Calculated properties

## tetragonal Mg₂RhIrIn₂ (space group P4₂/nnm, no. 134)
LDA results
formation energy: -0.40 eV/atom

## Sc6MgB8N3 (space group P-3m1)
r2SCAN results
formation energy: -1.20 eV/atom

## rhombohedral SrGe₂As₂ (space group R3̄m, no. 166)
r2SCAN results
formation energy: -0.46 eV/atom

## Zr3GaN (space group Pm-3m)
r2SCAN results
formation energy: -0.97 eV/atom

## triclinic FeVO₄ (space group P1̄, no. 2)
r2SCAN+U results
formation energy: -2.04 eV/atom

## tetragonal Hg₂CdZnS₄ (space group P4̄2m, no. 111)
r2SCAN+rVV10 results
formation energy: -0.53 eV/atom

## MgCd3Te4 (space group P-43m)
r2SCAN+rVV10 results
formation energy: -0.65 eV/atom

## trigonal Cu₃SeS₂ (space group P3̄m1, no. 164)
r2SCAN results
formation energy: -0.26 eV/atom

## Ba16NiZn2Si29 (space group Pmm2)
r2SCAN+rVV10 results
formation energy: -0.46 eV/atom

## Na4Al4Ge12Si7 (space group I-43m)
r2SCAN results
formation energy: -0.03 eV/atom

## orthorhombic HfSnO₄ (space group Cmmm, no. 65)
PBEsol results
formation energy: -2.61 eV/atom

## SrTi2O5 (space group C2)
r2SCAN results
formation energy: -3.37 eV/atom

## trigonal BaGaBi (space group P3m1, no. 156)
r2SCAN results
formation energy: -0.74 eV/atom

## cubic Tl₂Si₂O₅ (space group Fm3̄, no. 202)
r2SCAN results
formation energy: -2.32 eV/atom

## LTT Nd₂NiO₄
r2SCAN+U results
formation energy: -2.97 eV/atom

## orthorhombic Fe₂TiO₅ (space group Cmc2₁, no. 36)
r2SCAN+U results
formation energy: -2.28 eV/atom
experiment: Fe2TiO5 (pseudobrookite, Cmcm): formation enthalpy -1753.5 kJ/mol, or -2.2717 eV/atom (298 K)